Computed values

RPBE//rev-vdW-DF2 predicts that Al(C2H5)Br(ads) → AlBr(ads) + C2H5(ads) on γ-TiAl(110) with Al termination has a forward barrier Ea,fwd, referenced to the adsorbed reactant of 0.44 eV.
optB88-vdW//rev-vdW-DF2 predicts that CH2* → CH* + H* on Mo(110) (remark: the same calculation in rev-vdW-DF2 missed its lab check) has a forward barrier Ea,fwd, referenced to the adsorbed reactant of 0.20 eV.
RPBE//rev-vdW-DF2 predicts that the reaction BH3* → BH2* + H* on Ru(10-11) has a forward barrier Ea,fwd, referenced to the adsorbed reactant of 0.21 eV and an energy of the activated complex relative to the reactant in the gas phase of -2.21 eV.
optB88-vdW//rev-vdW-DF2 gives CNH2* dissociation into NH2* and C* on Rh(111) (remark: the same calculation in rev-vdW-DF2 missed its lab check) a forward barrier Ea,fwd, referenced to the adsorbed reactant of 1.80 eV.
r2SCAN+rVV10//rev-vdW-DF2 predicts that CH2NH* → CH2N* + H* on Ni(111) (remark: the same calculation in rev-vdW-DF2 missed its lab check) has a forward barrier Ea,fwd, referenced to the adsorbed reactant of 0.78 eV and an energy of the activated complex relative to the reactant in the gas phase of -0.84 eV.
rev-vdW-DF2 predicts that the dissociation of SiH4* into SiH3* and H* on the Si-terminated C54 TiSi2(111) surface precovered with 8.8 Br atoms/nm² (1.36 nm² cell) (remark: this method missed its lab check on clean surfaces' barriers; the surface itself rearranges; the layer rearranges into a lower form than its reference; the layer has a lower arrangement that the search missed; the barrier may be too high, as the path starts above the reactants' lowest state; counts from the reactant's rearranged layer; the top may be too high, as its layer is in a higher form than the reactant's; the search may have missed a lower arrangement of the layer; may include a further rebuilding of the surface; the layer is metastable) has a forward barrier Ea,fwd, referenced to the adsorbed reactant of 1.24 eV.
RPBE//rev-vdW-DF2 gives the reaction Al(CH3CH(CH2)CH3)2(CH3CH(CH3)O)* → Al(CH3CH(CH2)CH3)2* + CH3CH(CH3)O* on Al-terminated Al3Ti(110) a forward barrier Ea,fwd, referenced to the adsorbed reactant of 0.63 eV and an energy of the activated complex relative to the reactant in the gas phase of 0.32 eV.
r2SCAN+rVV10//rev-vdW-DF2 gives the reaction Ta(N(CH3)2)5(NH)* → Ta(N(CH3)2)4(NH)* + N(CH3)2* on N-terminated ε-TaN(10-11) (remark: the same calculation in rev-vdW-DF2 missed its lab check) a forward barrier Ea,fwd, referenced to the adsorbed reactant of 0.70 eV.